Computed values

GaAlN₂ (P3m1) / r2SCAN meta-GGA / bulk modulus: 204 GPa